First-principles data

Compound; Space group; System; Functional; Remark; Surface formation energy [J m⁻²]
Ga3Ag3Ca(010); P21/m, monoclinic; 8.7 Å slab; vdW-DF-C09; doubtful: it includes the strain energy of another functional's geometry; 1.07
α-OsP4(010); P21/c, monoclinic; 4.7 Å slab; GGA-PBEsol; -; 1.66
half-Heusler IrTiAs(110); -; 4.2 Å slab; HISS+SOC; doubtful: it includes the strain energy of another functional's geometry; 2.03
InCuS2(100); Pnma, orthorhombic; 12.8 Å slab; BLYP; doubtful: it includes the strain energy of another functional's geometry; 0.05
CsAsH2; Cm; (010) surface, 14.8 Å film; SCAN+rVV10; doubtful: it includes the strain energy of another functional's geometry; 0.20
AgSbS2(010); P2/c, monoclinic; 11.4 Å slab; DFT-LDA; doubtful: it includes the strain energy of another functional's geometry; 0.31
Mn3Nb2Ti(110); P4/mmm, tetragonal; 6.4 Å slab; PET-OMat-S (machine-learned potential); -; 2.39
ordered In0.5GaAl0.5Se3(001); C2/c, monoclinic; 9.8 Å slab; r2SCAN meta-GGA; -; 0.31
ScRbTe2(11-20); P63/mmc, hexagonal; 6.4 Å slab; r2SCAN meta-GGA; -; 0.42
ZrLu2O5(001); Cmcm, orthorhombic; 10.7 Å slab; rev-vdW-DF2; doubtful: it includes the strain energy of another functional's geometry; 1.52
Al3Ag4(110); C2/m, monoclinic; 8.3 Å slab; optB86b-vdW; doubtful: it includes the strain energy of another functional's geometry; 1.15
GaNi7P2(100); I4/mmm, tetragonal; 3.6 Å slab; MACE-MPA-0 (machine-learned potential); -; 1.65